1. In2Ga2Se5Te (P1), neutral Se vacancy (site 1 of 5), 30-atom cell: HSE06+D3(BJ) calculated widest gap near the Fermi level 1.433 eV, calculated gap between filled and empty levels 1.433 eV
2. Al3Pd5 (#193), neutral Al self-interstitial (Al(i)), 32-atom supercell, Al-rich conditions: MACE-MPA-0 (machine-learned potential) formation energy -0.79 eV
3. InCrO3 (R-3): r²SCAN+rVV10 net magnetic moment 0.60 μB per atom
4. Au2VNb2 (#139): AM05 density of states within about 0.4 eV of the Fermi level 0.743 states/eV per atom
5. V3Ba2O9 (#4), Nb dopant on a vanadium site (Nb(V)) (site 3 of 3), substitution level 1/6: AM05 net spin moment of the cell 2 μB, largest spin moment on one atom 1.674 μB
6. GaS (gallium(II) sulfide) (#58), (001) face, 10.9 Å slab: HSE06 (remark: doubtful: it includes the strain energy of another functional's geometry) surface energy 0.59 J/m²
7. HgNaRb2F6 (#87): HSE06 (remark: doubtful: it includes the strain energy of another functional's geometry) formation energy -2.13 eV per atom
8. Co5Ge3 (#193), (10-11) face, 9.3 Å slab: HSE06 net magnetic moment 0.93 μB per atom
9. HfRuFeGa (F-43m), (110) surface, 8.6 Å film: HISS density of states within about 0.2 eV of the Fermi level 0.303 states/eV per atom, spin polarisation near the Fermi level -16.02 %, largest spin moment on one atom 3.027 μB
10. MoW2Ta (#99): EAM (force field) elastic constant C44 126.8 GPa, Poisson's ratio (Hill average) 0.300, longitudinal speed of sound in a polycrystal 5.061 km/s, transverse speed of sound in a polycrystal 2.707 km/s, elastic Debye temperature 355.2 K
11. Y3Pd (Pnma): r²SCAN (remark: doubtful: it includes the strain energy of another functional's geometry) formation energy -0.49 eV per atom
12. GaIrSc (#62), (100) face, 12.6 Å slab: HSE06 calculated band gap 0.00 eV